Computed values

Within PBEsol on HSE06 geometries, the (V_O–V_O) defect complex in monoclinic HfO2 (charge +1, spin 1/2, on the O site with 4 Hf at a mean 2.20 Å and the O site with 3 Hf at a mean 2.08 Å, about C1 symmetry, nucleus: Hf with 7 O at 2.04 to 2.25 Å, 3.39 Å from the atom with the most spin) (remark: hardly checked against measurements for such a metal; the orbital term is left out, and may be large; the isotropic part lacks core polarization) is found to have an isotropic ¹⁷⁷Hf hyperfine coupling a of 11.5 MHz and an axial ¹⁷⁷Hf hyperfine coupling b (A∥ = a + 2b) of 0.30 MHz.
Within rev-vdW-DF2, MoH2Cp adsorbed on Si-terminated Mo3Si(110) is found to have a shortest bond from adsorbate Mo to surface Si of 2.44 Å, a shortest bond from adsorbate Mo to surface Mo of 2.85 Å, a shortest bond from adsorbate H to surface Mo of 1.85 Å, a longest Mo-C bond length within the adsorbate of 2.34 Å, a C-C bond length within the adsorbate of 1.43 Å and a longest Mo-H bond length within the adsorbate of 1.86 Å.
Within LAK on r²SCAN geometries, a Zn atom (bonded to 4 O; 3.29 Å from the defect) at an O vacancy holding one H (charge +1; as H on metal; the missing O was bonded to 1 In and 2 Ga; nearest metals Ga at 1.8 Å, Ga at 1.8 Å, In at 2.2 Å, Zn at 3.4 Å and In at 3.4 Å) in low-density amorphous InGaZnO4 (5.53 g/cm³) (remark: such values missed their lab check; a learned potential made the glass) is found to have a quadrupole coupling C_Q of ⁶⁷Zn of 16.8 MHz.
Within DFT (PBEsol), the band of the bend of NH bonded to two Si (one mode per cell) at the reacting site after the step N-H* + Hf(OMe)4 → N-Hf(OMe)3* + MeOH on β-Si3N4(0001) with 6.0 NH2 and 6.0 NH per nm² (1.5 nm² cell) (remark: such values missed their lab check in r2SCAN+rVV10; the product may have lower forms) is found to have a harmonic wavenumber of 1113 cm-1.
An O atom (neighbours Zn at 1.94 Å (which has 3 O), Zn at 1.98 Å (4 O), Zn at 2.01 Å (4 O), Zn at 2.04 Å (4 O); 2.43 Å from the defect) at an O vacancy holding two H (charge +1; as two H on metals; the missing O was bonded to 2 Ga and 1 Zn; nearest metals Ga at 1.7 Å, Zn at 1.8 Å, Ga at 2.9 Å, Zn at 3.5 Å and Zn at 3.5 Å) in amorphous Ga-Zn oxide (Ga:Zn = 1:5) was studied in LAK on r²SCAN geometries (remark: a learned potential made the glass; this form is never the stable one in HSE06), where its net s spin on the atom (in its PAW sphere) equals 0.005 electrons and its net p spin on the atom (in its PAW sphere) equals 0.116 electrons.
the dissociation step Ru(CO)2(ad) → Ru(CO)(ad) + CO(ad) on Ru(0001) precovered with 7.9 × 10¹⁴ CO/cm² (surface cell area 1.02 nm²) was studied in harmonic transition-state theory on r²SCAN+rVV10//rev-vdW-DF2 (remark: the same calculation in rev-vdW-DF2 missed its lab check on clean surfaces' barriers; an adsorbed state may be short-lived; the barrier may be too high, as the path starts above the reactants' lowest state), where its log10 of the forward rate constant in s⁻¹ (200 °C) equals 3.1, its log10 of the forward rate constant in s⁻¹ (300 °C) equals 4.8, its log10 of the forward rate constant in s⁻¹ (400 °C) equals 6.0 and its log10 of the backward rate constant in s⁻¹ (300 °C, per site at unit coverages) equals 6.4.
wurtzite Al0.75Sc0.25N co-doped with Ca (4.17% of cation sites) and Zr (4.17% of cation sites) (fully relaxed, single Al32Sc12Zr2Ca2N48 SQS, single domain) was studied in DFT (PBEsol) (remark: not checked against measurements), where its elastic constant C11 equals 282 GPa, its elastic constant C12 equals 145 GPa, its elastic constant C13 equals 128 GPa, its elastic constant C33 equals 202 GPa and its elastic constant C44 equals 91 GPa.
Within HSE06 on r²SCAN geometries, a Zn atom (bonded to 4 O; 3.51 Å from the defect) at interstitial H (charge -1; as a hydroxyl; nearest metals Ga at 2.3 Å, Zn at 2.4 Å, Zn at 2.5 Å, Zn at 2.5 Å and In at 3.1 Å) in amorphous In-Ga-Zn oxide (In:Ga:Zn = 1:1:2) (remark: such values missed their lab check; a learned potential made the glass; it may ionize in a larger cell; metals trap two of the electrons, and in HSE06 such forms are almost never as stable as charge +1) is found to have a quadrupole coupling C_Q of ⁶⁷Zn of 14.8 MHz.
Within r²SCAN+rVV10 with HSE06 band edges + a hydrogenic model with r²SCAN's band mass, an As_S center in 3R-MoS2 [R3m] (substitutional site 3a, coordination number 3 with Mo ligands, mean bond length at the site 2.40 Å) (remark: this method missed its lab check) is found to have a transition level above valence band (0/-1) of 0.08 eV and a transition level below conduction band (0/-1) of 1.34 eV.
Within hybrid DFT (HSE06), a W_Zr center in monoclinic ZrO2 (M_tot = 1 μ_B at q = +1, M_tot = 2 μ_B at q = 0) (remark: the host also self-traps holes; such energies were too low in their lab check) is found to have a vertical emission energy if radiative (hole capture at charge 0) of 2.58 eV and a vertical photoionization energy (hole release from charge +1) of 4.51 eV.
dysprosium-doped Hf0.5Zr0.5O2, monoclinic P21/c polymorph, 6.25% cation-site substitution, 1.56% of O sites vacant as compensation (cell and ions relaxed to zero stress, single Hf15Zr15Dy2O63 SQS cell) was studied in r²SCAN+rVV10 (remark: not checked against measurements), where its mean optical permittivity equals 4.65.
Within RPBE//r²SCAN+rVV10, the reaction Ru(dmpd)2 → C14H21Ru* + H* (by C-H scission; Ru(dmpd)2 = bis(2,4-dimethylpentadienyl)ruthenium) on bare Mo(110) (1.12 nm² cell) (remark: not checked against measurements) is found to have a reaction energy (from the separated reactants to the adsorbed products, with the surface annealed) of -2.09 eV.
Within LAK on r²SCAN geometries, a Zn atom (neighbours O at 1.94 and 2.05 Å; H at 1.63 Å; nearest metal Ga at 2.54 Å; 1.63 Å from the defect) at an O vacancy holding one H (charge 0; as H on metal; the missing O was bonded to 1 Ga and 3 Zn; nearest metals Zn at 1.7 Å, Zn at 2.0 Å, Ga at 2.2 Å, Zn at 2.7 Å and Ga at 3.3 Å) in amorphous Ga-Zn mixed oxide with a molar Ga-to-Zn ratio of 1:1 (remark: not checked against measurements; a learned potential made the glass; the isotropic part lacks core polarization; this form is never the stable one in HSE06) is found to have an isotropic ⁶⁷Zn hyperfine coupling of 157 MHz, a principal ⁶⁷Zn hyperfine value (smallest in size) of 143 MHz, a principal ⁶⁷Zn hyperfine value (middle in size) of 146 MHz and a principal ⁶⁷Zn hyperfine value (largest in size) of 182 MHz.
A Zn atom (with a share of the trapped electrons; neighbours O at 1.93, 1.98 and 2.01 Å; nearest metal In at 2.77 Å; 2.1 Å from the defect) at an O vacancy (charge 0; the missing O was bonded to 3 In and 1 Zn; nearest metals In at 1.2 Å, Zn at 2.1 Å, In at 2.3 Å, In at 3.1 Å and In at 3.2 Å) in amorphous In-Zn mixed oxide with a molar In-to-Zn ratio of 1:2 was studied in HSE06 on r²SCAN geometries (remark: such values missed their lab check; a learned potential made the glass; the structure isn't a minimum in HSE06), where its quadrupole coupling C_Q of ⁶⁷Zn equals 18.0 MHz and its field-gradient asymmetry η equals 0.19.
Within detailed balance with unit sticking on rev-vdW-DF2, HN(CH3)2* on the Ni-terminated δ-Ni2Si(100) surface (axes b < a < c) (remark: this method missed its lab check on binding energies) is found to have a log10 of the desorption rate constant in s⁻¹ (200 °C) of 1.6, a log10 of the desorption rate constant in s⁻¹ (300 °C) of 4.2 and a log10 of the desorption rate constant in s⁻¹ (400 °C) of 5.9.
An Os_Ga center in wurtzite GaN [P6_3mc] (M_tot = 0 μ_B at q = +1, M_tot = 1 μ_B at q = 0) was studied in HISS (remark: from an extrapolated curve; such barriers missed their lab check, and real ones can be far lower), where its classical capture barrier from the configuration-coordinate curves (electron capture at charge +1) equals 0.02 eV.
Within r²SCAN+rVV10, the reaction O-H* + Ru(PhEt)(Et-chd) → O-Ru(PhEt)(Et-chd·H)* (Ru(PhEt)(Et-chd) = (1-ethyl-1,4-cyclohexadiene)(ethylbenzene)ruthenium) at a full inhibitor layer of (dimethylamino)trimethylsilane (bound by SiMe3(NMe2) + H* → SiC3H9* + C2H7N; 2.8 per nm²), less one molecule per cell, on a-SiO2 with a surface OH coverage of 4.1 per nm² (1.45 nm² supercell) (remark: an unconfirmed saddle; one patch of a glass that a learned potential made; the slab has a lower form) is found to have a Bader charge of the reacting O atom at the transition state of -1.55 e, a Bader charge of the reacting H atom at the transition state of 0.15 e, a Bader charge of the reacting Ru atom at the transition state of 0.72 e and a Bader charge of the reacting C atom at the transition state of -0.11 e.
An O atom (neighbours Zn at 1.89 Å (which has 4 O), Zn at 2.00 Å (4 O), In at 2.06 Å (6 O), Zn at 2.22 Å (5 O)) in In-Ga-Zn oxide (amorphous, 2:1:2 metal atomic ratio) (quenched sample #4, defects: none, rearranged to lower energy, broadening: 1 eV, energy calibration: measured ZnO peak) was studied in LAK with a full core hole on r²SCAN geometries (remark: such values missed their lab check; a learned potential made the glass), where its onset of the O K-edge absorption (where the cross-section reaches 0.25 Mb) equals 531.70 eV, its centroid of the O K-edge absorption (over 528 to 548 eV) equals 538.37 eV, its peak energy of the O K-edge absorption (1st of 2 peaks) equals 534.5 eV and its peak energy of the O K-edge absorption (2nd of 2 peaks) equals 540.3 eV.
An O atom (bonded to 1 Ga and 3 Zn; 2.60 Å from the defect) at an O vacancy (charge +2; the missing O was bonded to 1 Ga and 3 Zn; nearest metals Ga at 2.1 Å, Zn at 2.2 Å, Zn at 2.4 Å, Zn at 3.1 Å and Zn at 3.1 Å) in amorphous Ga-Zn oxide (Ga:Zn = 1:2) was studied in LAK on r²SCAN geometries (remark: such values missed their lab check; a learned potential made the glass), where its quadrupole coupling C_Q of ¹⁷O equals -2.98 MHz.
An In atom (bonded to 5 O; 2.56 Å from the defect) at an O vacancy holding one H (charge +1; as H on metal; the missing O was bonded to 2 In and 2 Ga; nearest metals In at 2.0 Å, Ga at 2.3 Å, In at 2.3 Å, Ga at 2.4 Å and In at 2.9 Å) in In-Ga-Zn oxide (amorphous, 3:2:1 metal atomic ratio) was studied in HSE06 on r²SCAN geometries (remark: such values missed their lab check, which had only other elements; a learned potential made the glass), where its quadrupole coupling C_Q of ¹¹⁵In equals 74 MHz.
The removal of one surface atom as GeI(g) on Si0.5Ge0.5(100)(2×1) with one H per dimer atom, after H-to-I exchange of 3.3 H/nm² (1.23 nm² surface cell) was studied in r²SCAN+rVV10 (remark: not checked against measurements; an upper bound; one random arrangement of the alloy), where its removal energy (at the easiest site found, with any ligands taken from the surface) equals 5.37 eV.
The reaction HfCp2Me2 → Hf(C5H5)2Me* + Me* (HfCp2Me2 = bis(cyclopentadienyl)dimethylhafnium) on amorphous Ta2O5 with 4.7 OH per nm² (1.27 nm² cell) was studied in optB88-vdW//r²SCAN+rVV10 (remark: r2SCAN+rVV10 missed its lab check on barriers; one patch of a glass that a learned potential made; the slab has a lower form), where its activation barrier (from the adsorbed state) equals 0.81 eV and its transition-state energy (relative to the separated reactants) equals -0.68 eV.
a silicon dangling bond with three carbon back bonds near the interface between SiO2 and the polar surfaces of 4H-SiC (0.8 Å into the 4H-SiC from interface 1, the Si face, (0001), of 4H-SiC against SiO2, total charge 0, reaction: Si• + HCl → Si-Cl + H) was studied in r²SCAN + harmonic transition-state theory (remark: one path at one site in one model; the released atom ends up bonded, not free; only H's modes are counted, with one too many at the saddle; no tunnelling; not checked against measurements), where its kinetic isotope effect on the reverse rate, hydrogen over deuterium (at 125 °C) equals 2.7 and its kinetic isotope effect on the reverse rate, hydrogen over deuterium (at 400 °C) equals 1.6.
Within transition-state theory on rev-vdW-DF2 on r²SCAN+rVV10 geometries, one H2O molecule in porous OSG (SiCOH) with CH3/Si = 2/3 (Si27C18O45H54 cell) (remark: the same calculation in r2SCAN+rVV10 missed its lab check on average over such films; the glass is a bond-switching model; uncertain by an order of magnitude or more; a real film may be far more permeable; in some cells one of the path's saddles is unconfirmed, so the barrier may be too low, or a lower path may be missing) is found to have a log10 of the permeability in mol/(m s Pa) (dilute gas, 200 °C, median over 5 cells) of -11.9 and a log10 of the permeability in mol/(m s Pa) (dilute gas, 400 °C, median over 5 cells) of -12.3.